1. ferroelectric orthorhombic HfO2, La–H defect pair (La_{Hf}–H_{i}), most stable configuration of each charge state: HSE06 hybrid DFT (remark: not checked against measurements) minimum eigenvalue of the elastic dipole tensor P(q = -2), electron chemical potential at the VBM (positive for a defect that expands the host) 15.1 eV, middle eigenvalue of the elastic dipole tensor, charge state -2, E_F at the valence band maximum (positive for lattice expansion) 19.2 eV, largest principal elastic dipole component, q = -2, Fermi level referenced to and set at the VBM (positive sign for lattice dilation) 33.3 eV
2. amorphous In-Ga-Zn oxide (In:Ga:Zn = 2:1:1), O atom (bonded to 2 In and 1 Ga; 3.61 Å from the defect) at an O vacancy holding one H (charge +1; as H on metal; the missing O was bonded to 3 In; nearest metals In at 1.9 Å, In at 2.1 Å, In at 2.3 Å, In at 3.1 Å and Ga at 3.3 Å): LAK on r2SCAN geometries (remark: such values missed their lab check; a learned potential made the glass) C_Q (e²qQ/h) of ¹⁷O 5.12 MHz
3. Cl loss from adsorbed SiHCl3 to give SiHCl2* and Cl* on the Ni/Si termination of NiSi(111) after preadsorption of 1.7 CH2CHCH2/nm², in-plane cell area 1.16 nm²: harmonic transition-state theory on optB88-vdW//rev-vdW-DF2 (remark: the same calculation in rev-vdW-DF2 missed its lab check on clean surfaces' barriers; the saddle is mainly another motion than the bond's breaking) log10 k_fwd (s⁻¹) at 200 °C 8.8, log10 k_fwd (s⁻¹) at 300 °C 9.3, log10 k_fwd (s⁻¹) at 400 °C 9.6, log10(k_rev/s⁻¹) at 300 °C, per site at unit coverages -3.5
4. WO(NH2)2F2 + NH3 → WO(NH2)3F + HF (gas-phase protonolysis): PBE0-D3(BJ)//ωB97X-D3(BJ) (remark: the same calculation in ωB97M-V missed its lab check on activation energies; the saddle lies below the separated products) enthalpy of the singlet transition state relative to the separated reactants at 298 K 27.3 kJ/mol
5. rock-salt PbSe, O substitutional on Se (O_{Se}): r2SCAN+rVV10 with HSE06 band edges (remark: this method missed its lab check) only stable charge state 0.00 e
6. non-crystalline In–Ga–Zn oxide with [In]:[Ga]:[Zn] = 3:1:1, O atom (bonded to 2 In, 1 Ga and 1 Zn; 2.62 Å from the defect) at an O vacancy holding two H (charge +2; as one H on metal and a hydroxyl; the missing O was bonded to 1 In and 2 Ga; nearest metals Ga at 1.9 Å, Ga at 2.2 Å, In at 2.8 Å, In at 3.4 Å and In at 3.5 Å): LAK on r2SCAN geometries (remark: such values missed their lab check; a learned potential made the glass) C_Q (e²qQ/h) of ¹⁷O -2.56 MHz
7. monoclinic P21/c Hf0.25Zr0.75O2 with 12.5% cation-site La doping and 3.12% of O sites vacant for charge compensation, zero external stress, random alloy modelled by one Zr21Hf7La4O62 SQS: r2SCAN+rVV10 (remark: not checked against measurements; the polar phase is strongly distorted) energy relative to the polar orthorhombic Pca2_1 phase 5.0 meV per formula unit
8. indium zinc oxide (amorphous, 5 In per 1 Zn), O atom (bonded to 3 In and 1 Zn; to 4 In without the defect; 2.79 Å from the defect) at an O vacancy holding one H (charge -1; as H on metal; the missing O was bonded to 4 In; nearest metals In at 1.9 Å, In at 2.0 Å, In at 2.3 Å, In at 2.9 Å and Zn at 3.7 Å): LAK on r2SCAN geometries (remark: such values missed their lab check; a learned potential made the glass; it may ionize in a larger cell; metals trap two of the electrons, and in HSE06 such forms are almost never as stable as charge +1) C_Q (e²qQ/h) of ¹⁷O 2.37 MHz
9. aqueous [Cd(C6H4O2)(OH)(H2O)]⁻ ion, roughly tetrahedral, singlet, ligand bound by 2 phenolic O; ligand, in any protonation state: catecholate: B3LYP-D4/C-PCM with no outer waters r(O–H) for the most positive H 0.970 angstrom, ZPVE 318.3 kJ/mol, cadmium coordination number (CN) 4
10. amorphous InGaZnO4, Ga atom (bonded to 4 O; 3.70 Å from the defect) at an O vacancy holding one H (charge -1; as H on metal; the missing O was bonded to 1 Ga and 3 Zn; nearest metals Zn at 1.6 Å, Zn at 1.8 Å, Ga at 1.9 Å, Zn at 2.0 Å and In at 3.4 Å): LAK on r2SCAN geometries (remark: such values missed their lab check; a learned potential made the glass; metals trap two of the electrons, and in HSE06 such forms are almost never as stable as charge +1) ⁷¹Ga quadrupolar coupling constant C_Q 9.5 MHz
11. ordered Hf0.5Zr0.5O2 (space group Pc), Ag substitutional on Hf (Ag_{Hf}), polar orthorhombic phase, Hf and Zr in alternate (001) planes, charge -2, spin 1/2, about C1 symmetry, nucleus: Ag with 5 O at 2.10 to 2.43 Å, part of the defect and with the most spin: PBEsol on HSE06 geometries (remark: transition-metal guests' couplings missed their lab check; the orbital term is left out, and may be large) Fermi contact term a for ¹⁰⁷Ag 59.5 MHz, anisotropic ¹⁰⁷Ag hyperfine constant b (A_∥ = a + 2b) 30.1 MHz
12. cubic O3Y2, F–Zr defect pair (F_{O}–Zr_{Y}), charge -1, spin 1/2, on the Y site with 6 O at a mean 2.28 Å, about C1 symmetry, nucleus: O with 4 Y at 2.23 to 2.28 Å, 4.06 Å from the atom with the most spin: HSE06 hybrid DFT spin-up minus spin-down p occupation in the atom's PAW sphere 0.013 electrons
13. the reaction SiClF2* → SiClF* + F* on Si-terminated HfSi(210) (axes b < c < a): rev-vdW-DF2 (remark: this method missed its lab check) activation energy from the adsorbed reactant 0.30 eV
14. W diffusion along the Σ17 (530)[001] symmetric tilt grain boundary in bcc Mo: DFT (PBEsol) (remark: the same calculation in r2SCAN missed its lab check) ΔE_sub of W relative to the most stable W state there 0.00 eV, energy of the W–vacancy pair on the Mo lattice sites above the W ground-state configuration there 1.44 eV, ΔE_int for W (interstitial or interstitialcy, relative to the most stable W state there) 1.56 eV
15. gas-phase ligand exchange Pt(CH3)2(1,5-cyclooctadiene) + SiH2I2 → Pt(CH3)(1,5-cyclooctadiene)I + SiH2ICH3, cod: 1,5-cyclooctadiene: transition-state theory with Eckart tunneling on PW6B95-D3(BJ)//ωB97X-D3(BJ) (remark: not checked against measurements; part of the path wasn't followed, so the barrier may be higher) log10 of the bimolecular rate constant in cm³/(molecule·s) at 100 °C (high-pressure limit) -26.8, log10 of the bimolecular rate constant in cm³/(molecule·s) at 200 °C (high-pressure limit) -24.7, log10 of the bimolecular rate constant in cm³/(molecule·s) at 300 °C (high-pressure limit) -23.3, log10 of the bimolecular rate constant in cm³/(molecule·s) at 400 °C (high-pressure limit) -22.4
16. Pca21-phase Hf0.5Zr0.5O2 with strontium on 3.12% of its cation sites, 1.56% of its O sites vacant to compensate and a further 3.12% vacant without compensation, zero external stress, random alloy modelled by one Zr16Hf15SrO61 SQS: HSE06 hybrid DFT (remark: not checked against measurements) B_H 199 GPa, isotropic aggregate shear modulus, (G_V + G_R)/2 101 GPa
17. pristine Si(100) in the p(2×2) asymmetric-dimer structure, band of the skeletal bend at N bonded to two C, Hf and Si (mixed with the skeletal bend at Si bonded to N and three Si; Hf-N stretch of N bonded to two C, Hf and Si; one mode per cell) at the reacting site after the step HfCp(NMe2)3 → Hf(C5H5)(NMe2)2* + NMe2*, in-plane cell area of 1.2 nm²: DFT (PBEsol) (remark: the product may have lower forms) vibrational frequency in the harmonic approximation 471 cm-1
18. a free-standing (110) film of 4 cation layers cut from α-PbO2-type (Pbcn) TiO2, indexed on a 4.5 × 5.5 × 4.9 Å cell, with 2 H2O taken up on each face per 35 Å² cell: PBEsol on r2SCAN+rVV10 geometries (remark: not checked against measurements; sensitive to the arrangement of H) magnitude of the vacuum-level offset between the two faces 0.01 eV
19. Ru2Al3 intermetallic (space group I4/mmm), Hf diffusing by the vacancy mechanism, on the Al sublattice, in a pair with one Al vacancy: PBEsol on r2SCAN geometries (remark: not checked against measurements; a lower, disordered structure isn't counted; an upper bound; activation energies built on it missed their lab check) migration barrier within the (001) plane 1.36 eV, upper limit on the migration energy for diffusion in all three dimensions 3.84 eV, maximum saddle-point energy of the dopant-moving jumps, with the lowest dopant–vacancy pair as zero 0.98 eV
20. Rh(1,5-cyclooctadiene)* + O* → Rh(cyclo[CH2CH2CHCHCH2CHCHCH])* + OH* on the Rh(100) surface, cod: 1,5-cyclooctadiene: harmonic transition-state theory on optB88-vdW//rev-vdW-DF2 (remark: the same calculation in rev-vdW-DF2 missed its lab check on barriers) base-10 logarithm of the per-site forward rate constant in s⁻¹ at 200 °C and unit coverages 2.3, base-10 logarithm of the per-site forward rate constant in s⁻¹ at 300 °C and unit coverages 4.1, base-10 logarithm of the per-site forward rate constant in s⁻¹ at 400 °C and unit coverages 5.4, log10(k_rev/s⁻¹) at 300 °C, per site at unit coverages 5.5
21. atomic N adsorbed on Ru(0001) precovered with 2.9 tmm per nm², 1.02 nm² cell, tmm: trimethylenemethane: rev-vdW-DF2 net Bader charge of the adsorbate -0.88 e, adsorption-induced work function shift Δφ 0.10 eV, highest harmonic wavenumber of the adsorbate 569 cm-1
22. Lu2Au2In (space group P4/mbm): LAK (remark: not checked against measurements; the lattice has imaginary phonons at 295 K in one or more functionals) specific Sharvin conductance, (001) plane 0.644 ×10¹⁵ S/m², specific Sharvin conductance, (100) plane 0.301 ×10¹⁵ S/m², specific Sharvin conductance, (110) plane 0.291 ×10¹⁵ S/m², specific Sharvin conductance, (101) plane 0.616 ×10¹⁵ S/m², specific Sharvin conductance, (111) plane 0.594 ×10¹⁵ S/m², ⟨G/A⟩ in the ballistic limit, averaged over all plane normals 0.462 ×10¹⁵ S/m²
23. clean Si0.5Ge0.5(100)-p(2×2) with buckled dimers, O atom (in C5MoO5; bonded to C; one of 5 alike) of reacted Mo(CO)6 (split into C5MoO5 (on Ge and Si) and CO (on Si)), areal coverage of 0.82 per square nanometer: r2SCAN ΔSCF on r2SCAN+rVV10 geometries (remark: not checked against measurements; one random arrangement of the alloy; other products may be lower; less sure, as electrons probably drifted into a level that the hole pulls down) core-level O 1s binding-energy shift relative to O bonded to C in gaseous hexacarbonylmolybdenum -1.88 eV, final-state (screening) part of the O 1s shift (relative to O bonded to C in gaseous hexacarbonylmolybdenum) -1.81 eV
24. H_i near the Si3N4/GaN interface, both polar faces of GaN, 2.7 Å from interface 1 into the amorphous Si3N4 layer, Ga-polar GaN(0001) in contact with a-Si3N4, +2 charge state bonded to 1 N, -1 charge state bonded to 1 Si: HISS (remark: one site in one model; the defect moves or rebonds away from this site; the H stays a proton, with its electrons on the stack's own atoms; the same calculation in HSE06 missed its lab check) effective electron correlation energy, U_eff, of the defect in charge state +1 3.18 eV
25. elementary step AlH(CH3)2* → AlH(CH3)* + CH3* over the Al/Co termination of CoAl(110) after deposition of 14.3 Al atoms per nm², in-plane cell area 0.91 nm²: r2SCAN+rVV10//rev-vdW-DF2 (remark: this method puts whole depositions too far uphill; it may split as it lands; the slab's lower magnetic state isn't used) reaction energy at infinite separation of the adsorbed species -0.35 eV
26. a-GeSe2, reaction Ge-Se + HCl → Ge-Cl + H-Se of one molecule with one Ge-Se bond, one 2.35 Å bond taken as typical, in a 107° Ge–Se–Ge linkage with 4 Se on the attacked Ge and 2 Ge on the leaving-group Se, once the product has formed: r2SCAN+rVV10 (remark: a learned potential made the glass) Ge–Se distance (attacked atom to leaving atom) 3.75 angstrom, distance between the attacked Ge and the Cl of the molecule 2.20 angstrom, distance between the Cl of the molecule and the transferred H 3.76 angstrom, interatomic distance between the departing Se and the migrating H 1.52 angstrom
27. reaction NiCl2* + H* → NiCl* + HCl* on Ni-terminated δ-Ni2Si(100) (axes b < a < c) precovered with 11.5 H per nm², in-plane cell area 1.05 nm²: harmonic transition-state theory on RPBE//rev-vdW-DF2 (remark: the layer rearranges into a higher form than its reference, and a lower one may exist; the path's real top is probably higher; only an estimate, as no saddle converged) base-10 logarithm of the per-site forward rate constant in s⁻¹ at 200 °C and unit coverages 7.3, base-10 logarithm of the per-site forward rate constant in s⁻¹ at 300 °C and unit coverages 8.3, base-10 logarithm of the per-site forward rate constant in s⁻¹ at 400 °C and unit coverages 9.0
28. Ni on Si's site near the interface of pseudomorphic Si0.75Ge0.25 on Si(001), depth 2.1 Å in Si0.75Ge0.25 from interface 1, 4 Si nearest neighbours: r2SCAN meta-GGA (remark: one site in one model; shallow levels aren't counted) equilibrium trap charge state with the Fermi level at E_v of Si0.75Ge0.25 0.00 e, charge state with the lowest formation energy for E_F at the CBM of Si0.75Ge0.25 -1 e
29. Ni2Al3 intermetallic (space group P-3m1), Ca diffusing by the vacancy mechanism, on the Al sublattice, in a pair with one Al vacancy: r2SCAN meta-GGA (remark: not checked against measurements; activation energies built on it missed their lab check) migration barrier within the (001) plane 2.94 eV, upper limit on the migration energy for diffusion in all three dimensions 3.29 eV, maximum saddle-point energy of the dopant-moving jumps, with the lowest dopant–vacancy pair as zero 2.94 eV
30. bare ZrN(100) surface, surface area of 0.84 nm² per cell: rev-vdW-DF2//r2SCAN+rVV10 work function Φ 2.72 eV
31. hafnon (HfO4Si), F–F defect pair (F_{O}–F_{O}), charge +1, spin 1/2, about C2 symmetry, nucleus: Hf with 8 O at 2.11 to 2.31 Å, 5.52 Å from the atom with the most spin, mean of 2 alike: DD-PBE0 on HSE06 geometries (remark: this charge is never the stable one; the isotropic part lacks core polarization) A_iso(¹⁷⁷Hf) 2.24 MHz, dipolar ¹⁷⁷Hf hyperfine coupling constant T (A∥ = a_iso + 2T) 0.12 MHz
32. monoclinic O2Zr (space group P21/c), Ge–vacancy defect pair (Ge_{Zr}–V_{O}), charge -1, spin 1/2, on the O site with 3 Zr at a mean 2.09 Å, about C1 symmetry, nucleus: Zr with 6 O at 2.04 to 2.28 Å, 2.89 Å from the atom with the most spin: HSE06 hybrid DFT net unpaired spin inside the atomic Voronoi polyhedron 0.172 electrons, site-projected net spin of s character (PAW sphere) 0.014 electrons, spin-up minus spin-down p occupation in the atom's PAW sphere 0.005 electrons, d contribution to the site's PAW-sphere spin magnetisation 0.095 electrons, f-orbital spin population in the atom's PAW sphere 0.001 electrons